- alpha-cristobalite SiO₂ (101) surface carrying 4.9 × 10¹⁴ single silanols/cm², band of the O-H stretch of OH bonded to Si (2 modes per cell) at the reacting site after the step Hf-O-H* + HfCl4 → Hf-O-HfCl3* + HCl (earlier: HfCl4 binds at O-H and loses Cl as HCl, then H2O replaces the grafted group's Cl with OH, releasing HCl (three times)), A_cell = 1.6 nm²: r2SCAN+rVV10 (remark: such values missed their lab check in r2SCAN+rVV10; the product may have lower forms) harmonic wavenumber of the lowest mode in the band 3781 cm^-1, highest harmonic frequency in the band 3807 cm^-1, harmonic IR band position for out-of-plane polarization 3786 cm^-1, harmonic vibrational frequency (E ∥ surface) 3795 cm^-1
- β-Si₃N₄(0001) (NH₂: 6.0 nm⁻², NH: 6.0 nm⁻²), band of the antisymmetric Si-N stretch of NH bonded to two Si (2 modes per cell) at the reacting site before the step N-H* + MoCl5 → N-MoCl4* + HCl, A_cell = 1.5 nm²: r2SCAN+rVV10 (remark: such values missed their lab check in r2SCAN+rVV10; less sure, as it couples to atoms that were held) harmonic wavenumber of the lowest mode in the band 945 cm^-1, highest harmonic frequency in the band 953 cm^-1, harmonic IR band position for out-of-plane polarization 953 cm^-1, harmonic vibrational frequency (E ∥ surface) 947 cm^-1
- OH-terminated α-Al₂O₃(0001) with 15.3 bridging OH nm⁻², band of the O-H stretch of weakly hydrogen-bonded OH bonded to two Al and Hf (2 modes per cell) at the reacting site before the step O-H* + (O)2HfCl2* → (O)3HfCl* + HCl (earlier: HfCl4 binds at O-H and loses Cl as HCl, then the grafted group loses Cl as HCl to another O-H), A_cell = 1.4 nm²: r2SCAN+rVV10 (remark: such values missed their lab check in r2SCAN+rVV10) harmonic wavenumber of the lowest mode in the band 3657 cm^-1, highest harmonic frequency in the band 3677 cm^-1, harmonic IR band position for out-of-plane polarization 3657 cm^-1, harmonic vibrational frequency (E ∥ surface) 3677 cm^-1
- 2×1-reconstructed (100) face of silicon with one hydrogen atom chemisorbed on every dimer atom, band of the Hf-N stretch of N bonded to two C and Hf (mixed with the rock of CH3 bonded to C; 3 modes per cell) at the reacting site after the step Si-H* + Hf(NEtMe)4 → Si-Hf(NEtMe)3* + HNEtMe, A_cell = 1.2 nm²: r2SCAN+rVV10 (remark: the product may have lower forms) harmonic wavenumber of the lowest mode in the band 573 cm^-1, highest harmonic frequency in the band 583 cm^-1